{"formula": "the reaction SiI3OC(CH3)(CHC(CH3)(O))* → acac* + SiI3* on Ni/Si-terminated NiSi(010) (axes b < a < c)", "case": "acac: acetylacetonate", "xc": "harmonic transition-state theory on rev-vdW-DF2", "remark": "this method missed its lab check on barriers; it probably has a faster way to split; only an estimate, as no saddle converged", "log10 of the reactive sticking coefficient at 300 °C": 0.0}
{"formula": "reaction TiI4* → TiI3* + I* on Al-terminated γ-TiAl(110) precovered with 17.5 Al per nm²", "case": "1.37 nm² of surface per periodic cell", "xc": "harmonic transition-state theory on rev-vdW-DF2", "remark": "this method missed its lab check on clean surfaces' barriers; may be too fast, as any rise to the separated fragments isn't counted; DFT didn't follow the whole path", "log10 of the reactive sticking coefficient at 300 °C": 0.0}
{"formula": "the reaction Rh(C2H4)2(acac)* → Rh(C2H4)(acac)* + C2H4* on Rh(111) precovered with 5.7 NH per nm²", "case": "1.57 nm² cell, acac: acetylacetonate", "xc": "harmonic transition-state theory on rev-vdW-DF2", "remark": "this method missed its lab check on clean surfaces' barriers; the barrier may be far too high, as the path may not begin at the reactant's lowest pose; any barrier to entering the layer is left out; DFT didn't follow the whole path; may be too fast, as any rise to the separated fragments isn't counted", "log10 of the reactive uptake coefficient at 300 °C, excluding site blocking by the layer": -6.6}
{"formula": "the reaction SiH2I2* → SiH2I* + I* on Si-terminated NbSi2(10-12) precovered with 13.7 Si per nm²", "case": "1.53 nm² cell", "xc": "harmonic transition-state theory on RPBE//rev-vdW-DF2", "remark": "the layer has a lower arrangement that the search missed", "log10 of the reactive sticking coefficient at 300 °C": -11.1}
{"formula": "H loss from Ni(CH2CHCH2)2* to give Ni(CH2CHCH2)(CH2CCH2)* and H* on the Si-terminated (111) facet of NiSi2 already carrying 15.6 Ni adatoms per nm²", "case": "1.15 nm² of surface per periodic cell", "xc": "harmonic transition-state theory on r²SCAN+rVV10//rev-vdW-DF2", "remark": "the same calculation in rev-vdW-DF2 missed its lab check on clean surfaces' barriers; may be too fast, as any rise to the separated fragments isn't counted", "log10 of the reactive sticking coefficient at 300 °C": 0.0}
{"formula": "(CH3)2NNH2* dissociation into N(CH3)2* and NH2* on O-precovered Mo(110) (10.7 O/nm²)", "case": "1.12 nm² of surface per periodic cell", "xc": "harmonic transition-state theory on r²SCAN+rVV10//rev-vdW-DF2", "remark": "the same calculation in rev-vdW-DF2 missed its lab check on clean surfaces' barriers; the layer has a lower arrangement that the search missed; any barrier to entering the layer is left out", "log10 of the reactive uptake coefficient at 300 °C, excluding site blocking by the layer": 0.0}
{"formula": "reaction SiH3N(CH3)2* → N(CH3)2* + SiH3* on Si-terminated CoSi2(111) precovered with 4.0 (Cp) per nm²", "case": "1.49 nm² of surface per periodic cell", "xc": "harmonic transition-state theory on r²SCAN+rVV10//rev-vdW-DF2", "remark": "the same calculation in rev-vdW-DF2 missed its lab check on clean surfaces' barriers; the layer has a lower arrangement that the search missed; the barrier may be too high, as the path starts above the reactants' lowest state; the barrier may be too low, as DFT didn't follow the whole path; may be too fast, as any rise to the separated fragments isn't counted", "log10 of the reactive uptake coefficient at 300 °C, excluding site blocking by the layer": -19.3}
{"formula": "elementary step SiH2I2(ads) → SiHI2(ads) + H(ads) on Ni-terminated δ-Ni2Si(100) (cell axes b < a < c) at Ni precoverage of 22.9 nm⁻²", "case": "1.05 nm² of surface per periodic cell", "xc": "harmonic transition-state theory on optB88-vdW//rev-vdW-DF2", "remark": "the same calculation in rev-vdW-DF2 missed its lab check on clean surfaces' barriers; the saddle is mainly another motion than the bond's breaking; further bonds break past the saddle", "log10 of the reactive sticking coefficient at 300 °C": 0.0}